DFT results

Task: estimate the rVV10 result for carbon diselenide (space group P42/mnm) (remark: doubtful).
Answer: electron band mass 0.82 m_e

Q: What does DFT-PBEsol give for SrBi2TiO6 (space group R3) (P = 3 GPa)?
A: The mean atomic volume is 14 Å3/atom.

Task: estimate the DFT-r2SCAN result for L21 CrNi2Al.
Answer: density of states within about 0.4 eV of the Fermi energy 0.690 states/eV per atom, spin polarization ratio near the Fermi energy 3.88 % and maximum spin magnetic moment on a single atom 3.145 μB

Q: What does HSE06+D3 give for Sb2Sc2Se3Te3 (space group R3m) (-0.5% biaxial strain in the (0001) plane)?
A: The theoretical electronic band gap is 0.8 eV.

Task: estimate the B3LYP result for Al4CN2Se (space group I-42m).
Answer: mean atomic volume 13 Å3/atom

Task: estimate the PET-OMat-S (machine-learned potential) result for Ti5Mn4Co (space group P4/mmm).
Answer: bulk modulus B0 161 GPa

Q: What does rSCAN give for scandium disilicide (space group P6/mmm)?
A: The theoretical electronic band gap is 0.0 eV.

Task: estimate the DFT-HSE06 result for Cs2NiCl5 (space group P4/mmm) (remark: doubtful).
Answer: electron band mass 4.06 m_e